Calculated properties

At the harmonic transition-state theory on optB88-vdW//rev-vdW-DF2 level, adsorbed Si$_3$H$_8$ + adsorbed F → adsorbed SiH$_3$SiH$_2$SiH$_2$ + adsorbed HF on Si-terminated C54-TiSi$_2$(111) (remark: the same calculation in rev-vdW-DF2 missed its lab check on barriers) shows a log10 k$_{fwd}$ (s⁻¹ per site, unit coverages) at 200 °C of -3.4, a log10 k$_{fwd}$ (s⁻¹ per site, unit coverages) at 300 °C of -0.5, a log10 k$_{fwd}$ (s⁻¹ per site, unit coverages) at 400 °C of 1.4 and a lg(k$_{rev}$/s⁻¹) at 300 °C, site-normalised, unit coverages of 6.7.
According to B2GP-PLYP-D3(BJ)//ωB97X-D3(BJ), the electron-induced fragmentation of a free ZnCl(OCH$_2$CF$_3$) molecule into ZnCl + OCH$_2$CF$_3$⁺ + 2e⁻ with the ion in a rearranged structure (remark: not checked against measurements) has a thermochemical threshold at 0 K of 11.55 eV.
According to r2SCAN+rVV10, a neutral Sn atom on Si's site in H-covered 4H-SiC(000-1) (0.98 nm² cell) (remark: its k-points omit Γ, so the gap may be too wide) has a highest occupied level of the slab (with Sn in the second atomic layer, relative to vacuum) of -4.09 eV, a lowest unoccupied level of the slab (with Sn in the second atomic layer, relative to vacuum) of -0.98 eV, a highest occupied level of the slab (with Sn in the fourth atomic layer, relative to vacuum) of -4.12 eV and a lowest unoccupied level of the slab (with Sn in the fourth atomic layer, relative to vacuum) of -1.01 eV.
According to optB88-vdW//rev-vdW-DF2, the reaction N2* → 2 N* on Si-terminated ZrSi2(021) (axes c < a < b) (remark: the same calculation in rev-vdW-DF2 missed its lab check) has a forward barrier E$_a$,fwd, referenced to the adsorbed reactant of 0.93 eV and a transition-state energy relative to the gas-phase reactant of 0.55 eV.
At the B2GP-PLYP-D3(BJ)//ωB97X-D3(BJ) level, the gas-phase dissociative electron attachment e⁻ + InCl2(Me-amd) → InCl(Me-amd)⁻ + Cl (Me-amd: N,N'-dimethylacetamidinato) (remark: not checked against measurements) shows a thermochemical threshold at 0 K of 1.77 eV.
According to PBE0-D3(BJ)/SMD//B3LYP-D4 with no outer waters, the solution equilibrium Cl^- + [Au(H$_2$O)$_4$]^3+ <=> [AuCl(H$_2$O)$_3$]^2+ + H$_2$O with water as the solvent (remark: the same calculation in ωB97M-V/SMD missed its lab check; the method's mean absolute error on like measurements is 8.8 log units) has a lg K for complex formation at 25 °C of 28.5.
At the r2SCAN with spin–orbit coupling level, MoYC$_2$ in Pnma (after r2SCAN structural relaxation, unit cell with b < a < c) shows a ρ₀λ product along a (constant mean free path approximation) of 28.4 ×10⁻¹⁶ Ω m², a (ρ₀λ)_b, constant mean free path of 16.7 ×10⁻¹⁶ Ω m², a ρ₀λ product along c (constant mean free path approximation) of 21.1 ×10⁻¹⁶ Ω m² and a resistivity × mean free path (constant MFP, based on direction-averaged conductivity) of 21.1 ×10⁻¹⁶ Ω m².
According to LAK on r2SCAN geometries, a Ga atom (with a share of the trapped electrons; neighbours O at 1.85, 1.90 and 1.93 Å; nearest metal Ga at 2.47 Å; 1.4 Å from the defect) at an O vacancy (charge 0; the missing O was bonded to 2 Ga and 1 Zn; nearest metals Ga at 1.4 Å, Ga at 1.4 Å, Zn at 2.1 Å, In at 3.1 Å and Zn at 3.2 Å) in amorphous multicomponent oxide with In, Ga and Zn cations in a mole ratio of 1:1:2 (remark: such values missed their lab check; a learned potential made the glass) has a ⁷¹Ga C_Q of -20.4 MHz and an electric field gradient asymmetry parameter of 0.29.
At the RPBE on r2SCAN+rVV10 geometries level, a metal-ferroelectric-metal stack of (111)-oriented Pca2_1 Hf$_{0.5}$Zr$_{0.5}$O$_2$ and Ag(111) electrodes at zero bias (6-cation-layer film, cation-ordered, fcc Ag electrodes strained to the film's lattice, monodomain, sharp interfaces, polarization referenced to the cubic fluorite phase) (remark: the same calculation in HSE06 missed its lab check; the electrode is strained by up to 6.6%; an electrode reconstructed) shows an electron barrier height for polarization directed away from the interface of 1.48 eV, an electron barrier height for polarization directed toward the interface of 0.84 eV, an E$_F$ − E$_V$ at the interface that the polarisation points away from of 2.65 eV and a hole barrier Φ$_h$ at the interface with positive bound polarization charge of 3.29 eV.
According to RPBE//rev-vdW-DF2, the reaction CO2* → CO* + O* on Rh(211) (remark: not checked against measurements) has a Δ$_r$E for separately adsorbed species of -1.05 eV.
At the optB88-vdW//rev-vdW-DF2 level, the reaction cyclo[C(CH2CH3)(SiCl3)CHCHCHCH]* → (EtCp)* + SiCl3* on Ni/Si-terminated NiSi(010) (axes b < a < c) (remark: the same calculation in rev-vdW-DF2 missed its lab check; the barrier may be too low, as DFT didn't follow the whole path) shows a forward barrier E$_a$,fwd, referenced to the adsorbed reactant of 1.78 eV and a transition-state energy relative to the gas-phase reactant of -0.33 eV.
According to transition-state theory on r2SCAN+rVV10, the reaction AlH3(NMe3) → AlH2(NMe3)* + H* (AlH3(NMe3) = trihydrido(trimethylamine)aluminium) on bare Cu(111) (0.88 nm² cell, gas at 10 Pa) (remark: this method missed its lab check on sticking probabilities; no saddle was found) has a log10 of the reaction probability at 250 °C of 0.0.
At the ωB97X-D3(BJ) level, the gas-phase protolysis Mo(CH2CHCH2)Cp(CO)2 + CH3OH → Mo(CH2CHCH2)(CH3O)(CO)2 + CpH shows an entropy of the singlet transition state relative to the separated reactants at 298 K and 1 bar of -165.1 J/(mol K) and a ZPVE term in the enthalpy barrier for the singlet channel with respect to infinitely separated reactants of -10.0 kJ/mol.
According to HSE06 on r2SCAN geometries, an O atom (bonded to 3 In and 1 Zn; 3.83 Å from the defect) at interstitial H (charge -1; as H on metal; nearest metals Ga at 1.7 Å, In at 1.9 Å, Zn at 2.2 Å, Ga at 3.0 Å and In at 3.4 Å) in amorphous multicomponent oxide with In, Ga and Zn cations in a mole ratio of 3:1:2 (remark: such values missed their lab check; a learned potential made the glass; the structure isn't a minimum in HSE06; usually not the lowest form at this charge) has a nuclear quadrupole coupling constant C_Q of ¹⁷O of 2.10 MHz.
At the harmonic transition-state theory on rev-vdW-DF2 level, the dissociation of cyclo[C(CH$_3$)(SiCl)CHCHCHCH]* into cyclo[C(CH$_3$)(Si)CHCHCHCH]* and Cl* on the Si-terminated PtSi(011) surface (axes b < a < c) (remark: this method missed its lab check on barriers) shows a lg(k$_{rev}$/s⁻¹) at 300 °C, site-normalised, unit coverages of 7.2.
According to HSE06 on r2SCAN+rVV10 geometries, wurtzite Al0.75Sc0.25N with B on 8.33% of the cation sites ((0001) film at -3% biaxial strain, one quasi-random Al32Sc12B4N48 cell, uniform polarization reversal through the layered hexagonal structure) has a calculated band gap (at the transition state) of 3.4 eV.